CaMn$_2$Co$_5$ (No. 160); DFT-r2SCAN; formation energy from the elements: -0.05 eV/atom
CaSn(CO$_3$)$_2$ (No. 2); r²SCAN+rVV10; formation energy from the elements: -1.94 eV/atom
Mg5Nb3O12 (R3c); DFT-PBEsol; formation energy from the elements: -2.73 eV/atom
Cu$_3$O$_4$ (No. 4); r²SCAN+U; formation energy from the elements: -0.55 eV/atom
Sr$_2$Mg$_3$O$_5$ (No. 71); DFT-r2SCAN; formation energy from the elements: -2.85 eV/atom
InSiS (No. 160); r²SCAN+rVV10; formation energy from the elements: -0.37 eV/atom
vanadium pentoxide (V$_2$O$_5$) (No. 11), spin polarization neglected; r²SCAN+U+rVV10; formation energy from the elements: -2.24 eV/atom [lab value: V2O5 (Pmmn): formation enthalpy -1552 kJ/mol (298 K)]
vanadium nitride (VN) (No. 194); DFT-r2SCAN; formation energy from the elements: -1.21 eV/atom [lab value: VN (Fm-3m): formation enthalpy -220 kJ/mol]
Li27Cr4N16 (Cm); DFT-r2SCAN; formation energy from the elements: -0.71 eV/atom
B1 lanthanum phosphide, spin polarization neglected; DFT-r2SCAN; formation energy from the elements: -1.82 eV/atom [lab value: LaP (NaCl type, Fm-3m): formation enthalpy -72.2 kcal/mol]
NaCl-type radium oxide; DFT-r2SCAN; formation energy from the elements: -2.53 eV/atom
Mo$_6$AgC (No. 166); DFT-r2SCAN; formation energy from the elements: 0.36 eV/atom
orthorhombic lanthanum vanadite; r²SCAN+U; formation energy from the elements: -3.27 eV/atom
Fe6SeO12 (R-3); DFT-r2SCAN; formation energy from the elements: -1.38 eV/atom
BaCu (P63/mmc); DFT-r2SCAN; formation energy from the elements: -0.04 eV/atom
CaPtGa$_2$O$_5$ (No. 10); DFT-r2SCAN; formation energy from the elements: -1.92 eV/atom
silica (SiO$_2$) (No. 206); r²SCAN0; formation energy from the elements: -3.08 eV/atom [lab value: SiO2 (low-temperature quartz, P3121): formation enthalpy -911.5 kJ/mol (298 K)]
Ac$_8$Ru$_4$O$_{19}$ (No. 81); DFT-PBEsol; formation energy from the elements: -2.52 eV/atom
LaAu$_3$C$_3$ (No. 2); DFT-r2SCAN; formation energy from the elements: -0.34 eV/atom
K$_4$FeTe$_3$ (No. 1); DFT-r2SCAN; formation energy from the elements: -0.99 eV/atom
SnGeSiS$_6$ (No. 1), spin polarization neglected; r²SCAN+rVV10; formation energy from the elements: -0.48 eV/atom
Ti$_3$VB$_4$ (No. 6); DFT-PBEsol; formation energy from the elements: -0.88 eV/atom
Cu2HgSn2O4 (P21/c); r²SCAN+rVV10; formation energy from the elements: -1.20 eV/atom
VPt$_2$Al$_3$ (No. 164); DFT-r2SCAN; formation energy from the elements: -0.88 eV/atom
NbRuS4 (C2/m); r²SCAN+rVV10; formation energy from the elements: -0.91 eV/atom
Cu2RhTiO6 (P-1, #2); DFT-r2SCAN; formation energy from the elements: -1.54 eV/atom
LaAl4Si3 (Cmcm); DFT-r2SCAN; formation energy from the elements: -0.22 eV/atom
TbZrVO$_6$ (No. 5); DFT-r2SCAN; formation energy from the elements: -3.40 eV/atom
Mn4O5(OH)3 (P1); r²SCAN+U; formation energy from the elements: -1.69 eV/atom
MgTaSbO$_6$ (No. 33); r²SCAN+rVV10; formation energy from the elements: -2.56 eV/atom
Al2RuO5 (C2/c); DFT-r2SCAN; formation energy from the elements: -2.50 eV/atom
CsAl$_2$I$_7$ (No. 62); DFT-r2SCAN; formation energy from the elements: -1.00 eV/atom